DFT results

1T-chromium ditelluride (#164)
functional: PW91
density of states within about 0.2 eV of the Fermi level: 0.467 states/eV per atom
mean Fermi velocity: 5.650 10⁵ m/s
spin polarisation near the Fermi level: 43.22 %
largest spin moment on one atom: 3.195 μB

caesium aluminate (#227), substitutional mercury on the aluminum site (Hg_{Al}), 1 in 8
functional: PBE
net spin moment of the cell: 1 μB
largest spin moment on one atom: 0.165 μB

TaMoS2Se2 (#156), neutral selenium-on-molybdenum antisite (Se_{Mo}), 24-atom cell, from the pure elements
functional: r2SCAN+rVV10
remark: doubtful: it includes the strain energy of another functional's geometry
formation energy: 5.6 eV

(11-20) AuCu3OS surface (#160), 6.6 Å film
functional: HSE06
calculated band gap: 2.2 eV

beryllium monoxide (#136), neutral beryllium vacancy (V_{Be}), 32-atom cell
functional: PBEsol
net spin moment of the cell: 2 μB
largest spin moment on one atom: 0.335 μB

(0 1 0) PtCuAl surface (#46), 13.1 Å film
functional: PBE
mean distance to the nearest neighbour: 2.432 Å
distance between the film's outermost nuclei: 11.26 Å
shortest distance between two atoms: 2.296 Å

MoSSe (#187), substitutional niobium on the molybdenum site (Nb_{Mo}) (next to 6 S), 1 in 8
functional: r2SCAN+D3(BJ)
substitution energy: -1.0 eV

CoNiSi4 (#74), neutral cobalt-on-nickel antisite (Co_{Ni}) (site 1 of 2), 24-atom cell, from the pure elements
functional: PET-OMat-S (machine-learned potential)
formation energy: -0.2 eV